Calculated properties

- Mo in place of one Rh atom 0.2 Å below the Al/Rh-terminated RhAl(110) surface: BEEF-vdW on rescaled rev-vdW-DF2 geometries (remark: the same calculation in rev-vdW-DF2 missed its lab check on pure metals) substitution energy (Mo taken from solid Mo, Rh returned to solid Rh) 2.79 eV, segregation energy (from the like site 4.3 Å deep, negative if this site is favored) 0.24 eV
- 4H-CSi, Hᵢ–Hᵢ pair, most stable geometry for each charge state: HSE06 hybrid DFT (remark: the pair may not be bound; not checked against measurements) transition level above the valence band top at a hydrostatic volume change of -1.5% (+2/0) 0.766 eV, transition level above the valence band top at a hydrostatic volume change of +1.5% (+2/0) 0.806 eV, transition level above the valence band top at -2% biaxial strain in the (001) plane (+2/0) 0.657 eV, transition level above the valence band top at +2% biaxial strain in the (001) plane (+2/0) 0.730 eV, transition level above the valence band top at -1% strain under uniaxial stress along [100] in the most favourable orientation (+2/0) 0.710 eV, transition level above the valence band top at +1% strain under uniaxial stress along [100] in the most favourable orientation (+2/0) 0.761 eV